{"formula": "orthorhombic sodium yttrium borohydride", "sg": "Cmcm", "case": "holes", "xc": "HSE06 + spin-orbit coupling", "Seebeck coefficient (1e+18 cm⁻³ doping, 600 K) [μV/K]": 793, "Seebeck coefficient (1e+19 cm⁻³ doping, 600 K) [μV/K]": 594, "Seebeck coefficient (1e+20 cm⁻³ doping, 600 K) [μV/K]": 396, "Seebeck coefficient (1e+21 cm⁻³ doping, 600 K) [μV/K]": 195}
{"formula": "hexagonal Ba3Nb2O9Sr", "sg": "P63/mmc", "case": "holes", "xc": "HSE06 + spin-orbit coupling", "Seebeck coefficient (1e+18 cm⁻³ doping, 600 K) [μV/K]": 722, "Seebeck coefficient (1e+19 cm⁻³ doping, 600 K) [μV/K]": 524, "Seebeck coefficient (1e+20 cm⁻³ doping, 600 K) [μV/K]": 327, "Seebeck coefficient (1e+21 cm⁻³ doping, 600 K) [μV/K]": 147}
{"formula": "tetragonal copper selenophosphate", "sg": "I-42m", "case": "holes", "xc": "HSE06 + spin-orbit coupling", "Seebeck coefficient (1e+18 cm⁻³ doping, 600 K) [μV/K]": 624, "Seebeck coefficient (1e+19 cm⁻³ doping, 600 K) [μV/K]": 427, "Seebeck coefficient (1e+20 cm⁻³ doping, 600 K) [μV/K]": 241, "Seebeck coefficient (1e+21 cm⁻³ doping, 600 K) [μV/K]": 107}
{"formula": "cubic HfMg2O4", "sg": "Fd-3m", "case": "holes", "xc": "HSE06 + spin-orbit coupling", "Seebeck coefficient (1e+18 cm⁻³ doping, 600 K) [μV/K]": 828, "Seebeck coefficient (1e+19 cm⁻³ doping, 600 K) [μV/K]": 630, "Seebeck coefficient (1e+20 cm⁻³ doping, 600 K) [μV/K]": 431, "Seebeck coefficient (1e+21 cm⁻³ doping, 600 K) [μV/K]": 234}
{"formula": "monoclinic BiRuTe", "sg": "P21/c", "case": "holes", "xc": "HSE06 + spin-orbit coupling", "Seebeck coefficient (1e+18 cm⁻³ doping, 600 K) [μV/K]": 609, "Seebeck coefficient (1e+19 cm⁻³ doping, 600 K) [μV/K]": 418, "Seebeck coefficient (1e+20 cm⁻³ doping, 600 K) [μV/K]": 232, "Seebeck coefficient (1e+21 cm⁻³ doping, 600 K) [μV/K]": 95}
{"formula": "ZnSnAsP", "sg": "Cc", "case": "holes", "xc": "r2SCAN + spin-orbit coupling", "remark": "The undoped crystal's own electrons and holes change the coefficient by 10 μV/K or more up to 10¹⁸ per cm³ at 900 K, and the second set's often at heavier doping and lower temperature too. Those values hang on the gap, and on giving electrons and holes the same relaxation time. r2SCAN usually makes a gap too narrow. HSE06 gives these bands a gap of 1.14 eV", "Seebeck coefficient (1e+18 cm⁻³ doping, 600 K) [μV/K]": 565, "Seebeck coefficient (1e+19 cm⁻³ doping, 600 K) [μV/K]": 371, "Seebeck coefficient (1e+20 cm⁻³ doping, 600 K) [μV/K]": 200, "Seebeck coefficient (1e+21 cm⁻³ doping, 600 K) [μV/K]": 80}
{"formula": "rhombohedral BTe", "sg": "R-3m", "case": "mobile electrons", "xc": "r2SCAN + spin-orbit coupling", "Seebeck coefficient (1e+18 cm⁻³ doping, 600 K) [μV/K]": -660, "Seebeck coefficient (1e+19 cm⁻³ doping, 600 K) [μV/K]": -464, "Seebeck coefficient (1e+20 cm⁻³ doping, 600 K) [μV/K]": -280, "Seebeck coefficient (1e+21 cm⁻³ doping, 600 K) [μV/K]": -125}
{"formula": "monoclinic BiO3Y3", "sg": "C2/m", "case": "mobile electrons", "xc": "r2SCAN + spin-orbit coupling", "remark": "The undoped crystal's own electrons and holes change the coefficient by 10 μV/K or more up to 10¹⁹ per cm³ at 600 K and up to 10²⁰ at 900 K, and the second set's often at heavier doping and lower temperature too. Those values, of which some even have their sign reversed, hang on the gap, and on giving electrons and holes the same relaxation time. r2SCAN usually makes a gap too narrow. HSE06 gives these bands a gap of 0.70 eV", "Seebeck coefficient (1e+18 cm⁻³ doping, 600 K) [μV/K]": 344, "Seebeck coefficient (1e+19 cm⁻³ doping, 600 K) [μV/K]": -90, "Seebeck coefficient (1e+20 cm⁻³ doping, 600 K) [μV/K]": -328, "Seebeck coefficient (1e+21 cm⁻³ doping, 600 K) [μV/K]": -140}
{"formula": "hexagonal tungsten(VI) oxide", "sg": "P6/mmm", "case": "mobile electrons", "xc": "r2SCAN + spin-orbit coupling", "remark": "The undoped crystal's own electrons and holes change the coefficient by 10 μV/K or more up to 10¹⁸ per cm³ at 900 K, and the second set's often at heavier doping and lower temperature too. Those values hang on the gap, and on giving electrons and holes the same relaxation time. r2SCAN usually makes a gap too narrow. HSE06 gives these bands a gap of 1.68 eV", "Seebeck coefficient (1e+18 cm⁻³ doping, 600 K) [μV/K]": -599, "Seebeck coefficient (1e+19 cm⁻³ doping, 600 K) [μV/K]": -403, "Seebeck coefficient (1e+20 cm⁻³ doping, 600 K) [μV/K]": -214, "Seebeck coefficient (1e+21 cm⁻³ doping, 600 K) [μV/K]": -50}
{"formula": "orthorhombic BaPtS2", "sg": "Cmcm", "case": "holes", "xc": "HSE06 + spin-orbit coupling", "Seebeck coefficient (1e+18 cm⁻³ doping, 600 K) [μV/K]": 695, "Seebeck coefficient (1e+19 cm⁻³ doping, 600 K) [μV/K]": 497, "Seebeck coefficient (1e+20 cm⁻³ doping, 600 K) [μV/K]": 299, "Seebeck coefficient (1e+21 cm⁻³ doping, 600 K) [μV/K]": 103}
{"formula": "PbUO4", "sg": "Pbcm", "case": "electrons", "xc": "HSE06 + spin-orbit coupling", "Seebeck coefficient (1e+18 cm⁻³ doping, 600 K) [μV/K]": -761, "Seebeck coefficient (1e+19 cm⁻³ doping, 600 K) [μV/K]": -563, "Seebeck coefficient (1e+20 cm⁻³ doping, 600 K) [μV/K]": -365, "Seebeck coefficient (1e+21 cm⁻³ doping, 600 K) [μV/K]": -171}
{"formula": "tetragonal Bi2Pd4Sb2Zr3", "sg": "I-42m", "case": "holes", "xc": "r2SCAN + spin-orbit coupling", "remark": "The undoped crystal's own electrons and holes change the coefficient by 10 μV/K or more up to 10¹⁸ per cm³ at 600 K and up to 10¹⁹ at 900 K, and the second set's often at heavier doping and lower temperature too. Those values, of which some even have their sign reversed, hang on the gap, and on giving electrons and holes the same relaxation time. HSE06 gives these bands a gap of 0.58 eV", "Seebeck coefficient (1e+18 cm⁻³ doping, 600 K) [μV/K]": 325, "Seebeck coefficient (1e+19 cm⁻³ doping, 600 K) [μV/K]": 410, "Seebeck coefficient (1e+20 cm⁻³ doping, 600 K) [μV/K]": 223, "Seebeck coefficient (1e+21 cm⁻³ doping, 600 K) [μV/K]": 84}
{"formula": "tetragonal tantalum tetratelluride", "sg": "P4/mcc", "case": "mobile electrons", "xc": "HSE06 + spin-orbit coupling", "Seebeck coefficient (1e+18 cm⁻³ doping, 600 K) [μV/K]": -8, "Seebeck coefficient (1e+19 cm⁻³ doping, 600 K) [μV/K]": -8, "Seebeck coefficient (1e+20 cm⁻³ doping, 600 K) [μV/K]": -8, "Seebeck coefficient (1e+21 cm⁻³ doping, 600 K) [μV/K]": -6}
{"formula": "CdGaSbS", "sg": "R3m", "case": "electrons", "xc": "r2SCAN + spin-orbit coupling", "remark": "The undoped crystal's own electrons and holes change the coefficient by 10 μV/K or more up to 10¹⁸ per cm³ at 600 K and up to 10¹⁸ at 900 K, and the second set's often at heavier doping and lower temperature too. Those values hang on the gap, and on giving electrons and holes the same relaxation time. r2SCAN usually makes a gap too narrow. HSE06 gives these bands a gap of 0.68 eV", "Seebeck coefficient (1e+18 cm⁻³ doping, 600 K) [μV/K]": -299, "Seebeck coefficient (1e+19 cm⁻³ doping, 600 K) [μV/K]": -156, "Seebeck coefficient (1e+20 cm⁻³ doping, 600 K) [μV/K]": -56}
{"formula": "hexagonal AlAuS2", "sg": "P63/mmc", "case": "holes", "xc": "HSE06 + spin-orbit coupling", "Seebeck coefficient (1e+18 cm⁻³ doping, 600 K) [μV/K]": 724, "Seebeck coefficient (1e+19 cm⁻³ doping, 600 K) [μV/K]": 527, "Seebeck coefficient (1e+20 cm⁻³ doping, 600 K) [μV/K]": 332, "Seebeck coefficient (1e+21 cm⁻³ doping, 600 K) [μV/K]": 166}
{"formula": "tetragonal cesium octafluororhenate(VII)", "sg": "P4/nmm", "case": "mobile electrons", "xc": "HSE06 + spin-orbit coupling", "remark": "The electrons are so heavy that they may hop rather than move in bands, which the calculation assumes", "Seebeck coefficient (1e+18 cm⁻³ doping, 600 K) [μV/K]": -811, "Seebeck coefficient (1e+19 cm⁻³ doping, 600 K) [μV/K]": -612, "Seebeck coefficient (1e+20 cm⁻³ doping, 600 K) [μV/K]": -413, "Seebeck coefficient (1e+21 cm⁻³ doping, 600 K) [μV/K]": -208}
{"formula": "tetragonal As4MgSn2Zn", "sg": "I-4", "case": "mobile electrons", "xc": "r2SCAN + spin-orbit coupling", "remark": "The undoped crystal's own electrons and holes change the coefficient by 10 μV/K or more up to 10¹⁸ per cm³ at 900 K, and the second set's often at heavier doping and lower temperature too. Those values hang on the gap, and on giving electrons and holes the same relaxation time. r2SCAN usually makes a gap too narrow. HSE06 gives these bands a gap of 0.93 eV", "Seebeck coefficient (1e+18 cm⁻³ doping, 600 K) [μV/K]": -240, "Seebeck coefficient (1e+19 cm⁻³ doping, 600 K) [μV/K]": -108, "Seebeck coefficient (1e+20 cm⁻³ doping, 600 K) [μV/K]": -94}
{"formula": "monoclinic La2O6PdZn", "sg": "P21/c", "case": "mobile electrons", "xc": "r2SCAN + spin-orbit coupling", "Seebeck coefficient (1e+18 cm⁻³ doping, 600 K) [μV/K]": -718, "Seebeck coefficient (1e+19 cm⁻³ doping, 600 K) [μV/K]": -519, "Seebeck coefficient (1e+20 cm⁻³ doping, 600 K) [μV/K]": -323, "Seebeck coefficient (1e+21 cm⁻³ doping, 600 K) [μV/K]": -141}
{"formula": "tetragonal lithium tellurate", "sg": "P4122", "case": "holes", "xc": "HSE06 + spin-orbit coupling", "remark": "The holes are so heavy that they may hop rather than move in bands, which the calculation assumes", "Seebeck coefficient (1e+18 cm⁻³ doping, 600 K) [μV/K]": 847, "Seebeck coefficient (1e+19 cm⁻³ doping, 600 K) [μV/K]": 649, "Seebeck coefficient (1e+20 cm⁻³ doping, 600 K) [μV/K]": 451, "Seebeck coefficient (1e+21 cm⁻³ doping, 600 K) [μV/K]": 256}
{"formula": "majindeite (Mg2Mo3O8)", "case": "mobile electrons", "xc": "HSE06 + spin-orbit coupling", "Seebeck coefficient (1e+18 cm⁻³ doping, 600 K) [μV/K]": -798, "Seebeck coefficient (1e+19 cm⁻³ doping, 600 K) [μV/K]": -600, "Seebeck coefficient (1e+20 cm⁻³ doping, 600 K) [μV/K]": -402, "Seebeck coefficient (1e+21 cm⁻³ doping, 600 K) [μV/K]": -208}
{"formula": "monoclinic lithium aluminum chloride", "sg": "P21/c", "case": "mobile electrons", "xc": "HSE06 + spin-orbit coupling", "Seebeck coefficient (1e+18 cm⁻³ doping, 600 K) [μV/K]": -488, "Seebeck coefficient (1e+19 cm⁻³ doping, 600 K) [μV/K]": -293, "Seebeck coefficient (1e+20 cm⁻³ doping, 600 K) [μV/K]": -121}
{"formula": "3R-WS2", "sg": "R3m", "case": "electrons", "xc": "r2SCAN + spin-orbit coupling", "remark": "The undoped crystal's own electrons and holes change the coefficient by 10 μV/K or more up to 10¹⁸ per cm³ at 900 K, and the second set's often at heavier doping and lower temperature too. Those values hang on the gap, and on giving electrons and holes the same relaxation time. r2SCAN usually makes a gap too narrow. HSE06 gives these bands a gap of 1.45 eV", "Seebeck coefficient (1e+18 cm⁻³ doping, 600 K) [μV/K]": -642, "Seebeck coefficient (1e+19 cm⁻³ doping, 600 K) [μV/K]": -445, "Seebeck coefficient (1e+20 cm⁻³ doping, 600 K) [μV/K]": -260, "Seebeck coefficient (1e+21 cm⁻³ doping, 600 K) [μV/K]": -127}
{"formula": "KLiPO3F·H2O", "sg": "P21/c", "case": "holes", "xc": "HSE06 + spin-orbit coupling", "remark": "The holes are so heavy that they may hop rather than move in bands, which the calculation assumes", "Seebeck coefficient (1e+18 cm⁻³ doping, 600 K) [μV/K]": 800, "Seebeck coefficient (1e+19 cm⁻³ doping, 600 K) [μV/K]": 601, "Seebeck coefficient (1e+20 cm⁻³ doping, 600 K) [μV/K]": 403, "Seebeck coefficient (1e+21 cm⁻³ doping, 600 K) [μV/K]": 200}
{"formula": "tetragonal As4Mg", "sg": "P41212", "case": "holes", "xc": "r2SCAN + spin-orbit coupling", "remark": "The undoped crystal's own electrons and holes change the coefficient by 10 μV/K or more up to 10¹⁸ per cm³ at 900 K, and the second set's often at heavier doping and lower temperature too. Those values hang on the gap, and on giving electrons and holes the same relaxation time. r2SCAN usually makes a gap too narrow. HSE06 gives these bands a gap of 1.45 eV", "Seebeck coefficient (1e+18 cm⁻³ doping, 600 K) [μV/K]": 700, "Seebeck coefficient (1e+19 cm⁻³ doping, 600 K) [μV/K]": 502, "Seebeck coefficient (1e+20 cm⁻³ doping, 600 K) [μV/K]": 308, "Seebeck coefficient (1e+21 cm⁻³ doping, 600 K) [μV/K]": 127}
{"formula": "Ca3PbH2", "sg": "Cmcm", "case": "holes", "xc": "r2SCAN + spin-orbit coupling", "remark": "The undoped crystal's own electrons and holes change the coefficient by 10 μV/K or more up to 10¹⁸ per cm³ at 300 K, up to 10¹⁹ at 600 K and up to 10²⁰ at 900 K, and the second set's often at heavier doping and lower temperature too. Those values, of which some even have their sign reversed, hang on the gap, and on giving electrons and holes the same relaxation time. r2SCAN usually makes a gap too narrow. HSE06 gives these bands a gap of 0.26 eV", "Seebeck coefficient (1e+18 cm⁻³ doping, 600 K) [μV/K]": -60, "Seebeck coefficient (1e+19 cm⁻³ doping, 600 K) [μV/K]": 93, "Seebeck coefficient (1e+20 cm⁻³ doping, 600 K) [μV/K]": 156, "Seebeck coefficient (1e+21 cm⁻³ doping, 600 K) [μV/K]": 87}
{"formula": "tetragonal magnesium acetylide", "sg": "P42/mnm", "case": "mobile electrons", "xc": "r2SCAN + spin-orbit coupling", "Seebeck coefficient (1e+18 cm⁻³ doping, 600 K) [μV/K]": -497, "Seebeck coefficient (1e+19 cm⁻³ doping, 600 K) [μV/K]": -301, "Seebeck coefficient (1e+20 cm⁻³ doping, 600 K) [μV/K]": -126}
{"formula": "rhombohedral O12SeY6", "sg": "R-3", "case": "holes", "xc": "r2SCAN + spin-orbit coupling", "Seebeck coefficient (1e+18 cm⁻³ doping, 600 K) [μV/K]": 825, "Seebeck coefficient (1e+19 cm⁻³ doping, 600 K) [μV/K]": 627, "Seebeck coefficient (1e+20 cm⁻³ doping, 600 K) [μV/K]": 429, "Seebeck coefficient (1e+21 cm⁻³ doping, 600 K) [μV/K]": 231}
{"formula": "rhombohedral Au3Rb3Sb2", "sg": "R-3m", "case": "mobile electrons", "xc": "HSE06 + spin-orbit coupling", "Seebeck coefficient (1e+18 cm⁻³ doping, 600 K) [μV/K]": -487, "Seebeck coefficient (1e+19 cm⁻³ doping, 600 K) [μV/K]": -296, "Seebeck coefficient (1e+20 cm⁻³ doping, 600 K) [μV/K]": -155, "Seebeck coefficient (1e+21 cm⁻³ doping, 600 K) [μV/K]": -68}
{"formula": "Sc4O4Se3", "sg": "Amm2", "case": "electrons", "xc": "HSE06 + spin-orbit coupling", "Seebeck coefficient (1e+18 cm⁻³ doping, 600 K) [μV/K]": -590, "Seebeck coefficient (1e+19 cm⁻³ doping, 600 K) [μV/K]": -392, "Seebeck coefficient (1e+20 cm⁻³ doping, 600 K) [μV/K]": -195, "Seebeck coefficient (1e+21 cm⁻³ doping, 600 K) [μV/K]": -41}
{"formula": "AgZn2InTe4", "sg": "I-42m", "case": "electrons", "xc": "HSE06 + spin-orbit coupling", "Seebeck coefficient (1e+18 cm⁻³ doping, 600 K) [μV/K]": -303, "Seebeck coefficient (1e+19 cm⁻³ doping, 600 K) [μV/K]": -132, "Seebeck coefficient (1e+20 cm⁻³ doping, 600 K) [μV/K]": -59}
{"formula": "tetragonal CdHgS2", "sg": "P-4m2", "case": "mobile electrons", "xc": "HSE06 + spin-orbit coupling", "Seebeck coefficient (1e+18 cm⁻³ doping, 600 K) [μV/K]": -315, "Seebeck coefficient (1e+19 cm⁻³ doping, 600 K) [μV/K]": -141, "Seebeck coefficient (1e+20 cm⁻³ doping, 600 K) [μV/K]": -45}
{"formula": "Hg2GeO4", "sg": "Fddd", "case": "electrons", "xc": "HSE06 + spin-orbit coupling", "Seebeck coefficient (1e+18 cm⁻³ doping, 600 K) [μV/K]": -469, "Seebeck coefficient (1e+19 cm⁻³ doping, 600 K) [μV/K]": -274, "Seebeck coefficient (1e+20 cm⁻³ doping, 600 K) [μV/K]": -107}